Formula & Case & Functional & Remark & ε(0/−) − Ev [eV] & Ec − ε(0/−) [eV] \\
\hline
2H-WSe2 & carbon substituting for selenium (CSe) & HSE06 hybrid DFT & further charges may be stable & 0.88 & 0.64 \\